Calculated properties

formula & symmetry & system & theory & remark & result \\
\hline
O vacancy in the vicinity of the a-InGaZnO4/a-Al2O3 interface & - & 6.4 Å into the amorphous InGaZnO4 from interface 1, total charge 0, reaction: the O vacancy + H2 → 2 H on its cations & r2SCAN+rVV10 & one path at one site in one model; an end point may not be fully relaxed; more than one step, with one saddle converged; not checked against measurements & TS energy referenced to the separated reactants, neutral site and gas-phase H2 1.82 eV \\
one absorbed water molecule (undissociated or split into a hydroxyl pair) in an amorphous oxide with cation ratio In:Ga:Zn = 3:1:2 & - & at a site beside a void where it rests at charge 0 as two hydroxyls, with O bonded to In at 2.19 Å, In at 2.21 Å, In at 2.27 Å, and O bonded to Zn at 2.03 Å, In at 2.10 Å & HISS & a learned potential made the glass; not checked against measurements, and a related check on crystals missed; one site in one model; includes a lasting rearrangement of the glass & energy of two hydroxyls relative to the intact molecule -1.48 eV \\
dissociation of adsorbed SiHBr into SiH* and Br* on Si-terminated C54 TiSi2(111) & - & - & optB88-vdW//rev-vdW-DF2 & not checked against measurements & reaction energy for separately adsorbed reactants and products 0.12 eV \\
clean W(110) & - & reaction Hf(NMe2)4 → C8H23HfN4* + H* (by C-H scission; Hf(NMe2)4 = tetrakis(dimethylamido)hafnium) at a full inhibitor layer of 1,3-dimethylimidazol-2-ylidene (bound by IMe → C5H7N2* + ½ H2; 3.4 per nm²), 1.48 nm² supercell, gas pressure 10 Pa & transition-state theory on r2SCAN+rVV10 & not checked against measurements; assumes that the H is carried off; with estimated vibrations & base-10 logarithm of the per-site net rate in s⁻¹ at 150 °C, assuming no competing reactions -16.0; base-10 logarithm of the per-site net rate in s⁻¹ at 250 °C, assuming no competing reactions -14.2; base-10 logarithm of the per-site net rate in s⁻¹ at 350 °C, assuming no competing reactions -13.0 \\
the reaction CH4* → CH3* + H* on Ir(111) precovered with 7.8 CH3 per nm² & - & 1.03 nm² cell & RPBE//rev-vdW-DF2 & the barrier may be too high, as the path starts above the reactants' lowest state & reaction barrier measured from the adsorbed reactant 2.68 eV; Ea of the reverse step, with the products adsorbed apart as the reference 0.57 eV; transition-state energy referenced to the vapor-phase reactant 2.72 eV; change in apparent activation energy relative to the clean surface, both measured from the gas phase 1.72 eV \\
clean Si0.5Ge0.5(001)-2×1 & - & band of the Si-H stretch of SiH bonded to two Cl and Si (one mode per cell) at the reacting site after the step SiH2Cl2(g) → SiHCl2* + H* (at the two atoms of one dimer (bare Si and bare Si)), lateral cell size 2.5 nm² & GGA-PBEsol & not checked against measurements; the product may have lower forms & infrared intensity per cell for polarization perpendicular to the surface 1.3 km/mol \\
TiN & Fm-3m & randomly placed O atoms on N sites, 12.0 per 100 lattice sites, or 24% of the N sites & GGA-PBEsol & - & minimum O–O nearest-neighbor distance 2.88 Å; shortest O–N distance 2.91 Å; shortest O–Ti distance 2.08 Å; minimum N–N nearest-neighbor distance 2.94 Å; shortest N–Ti distance 1.98 Å; minimum Ti–Ti nearest-neighbor distance 2.75 Å \\
gas-phase dissociation IrCp(CO)⁻ → IrCp⁻ + CO & - & - & ωB97M-V//ωB97X-D3(BJ) & not checked against measurements & E_diss at 0 K 3.20 eV \\
amorphous phase of In-Ga-Zn-O with 3:1:1 cation stoichiometry & - & In atom (bonded to 6 O at 2.06 to 2.30 Å), pristine, quenched model 2 & r²SCAN & such values missed their lab check, which had only other elements; a learned potential made the glass; the sign means little, as η is near 1 & C_Q (e²qQ/h) of ¹¹⁵In 194 MHz; electric-field-gradient (EFG) asymmetry η 0.94 \\
gaseous TaI & - & - & ωB97M(2)//PBE0-D3(BJ) & spin-orbit coupling is treated only roughly; a ground state's spin is unsure & energy of the quintet relative to the triplet -5.5 kJ/mol; EBS(MS = 0) − E(S = 1) 30.3 kJ mol⁻¹ \\
hexagonal La2O3 & P-3m1 & Si on La's site next to a vacancy of La, in its lowest form at each charge & DD-r2SCAN & not checked against measurements & relaxation volume at charge -2, Fermi level at the top of the valence band -4.3 Å^3; defect relaxation volume in charge state -2 at EF = E_CBM -5.2 Å^3; dE_f/dε_∥ ((001) biaxial strain, tension positive, charge state -2, EF = E_VBM) 210 meV/%; dE_f/dε for uniaxial stress ∥ [100] (ε > 0 in tension, q = -2, EF = E_VBM, min. over orientations) 20 meV/%; maximum strain derivative of the defect formation energy over orientations, uniaxial tension along [100], charge state -2, Fermi level at the VBM 50 meV/% \\
4H-carborundum & - & F interstitial next to a vanadium atom occupying a Si lattice site, 4H polytype, charge +2, Cs symmetry, atom: the defect's F, with 1 C and 1 V as neighbours & RPBE at r2SCAN's lattice & - & Einstein frequency along the stiffest axis (all other atoms fixed) 728 1/cm \\